* Al5Rh2Ti (P2/m, no. 10): DFT-PBEsol lowest Γ-point phonon frequency excluding acoustic modes (imaginary reported as negative) 53.62 cm-1